Crystal & Symmetry & Method & Remark & Excess enthalpy over a mechanical mixture of Fm$\bar{3}$m NiH and Fm$\bar{3}$m CoH [meV per atom] \\
\hline
Co$_{3}$NiH$_{4}$ & Pm$\bar{3}$m & LDA (VWN) & doubtful: it includes the strain energy of another functional's geometry & 34.08 \\